Q: What does DFT-PBEsol give for the band of the symmetric N-H stretch of NH2 bonded to Si (one mode per cell) at the reacting site after the step NH3(g) → NH2* + H* (at two bonded surface atoms (bare Si and bare Si)) on otherwise hydrogen-terminated Si(110) surface (1.3 nm² cell) (remark: not checked against measurements; the product may have lower forms)?
A: The I_IR per cell (E ⊥ surface) is 0.9 km/mol.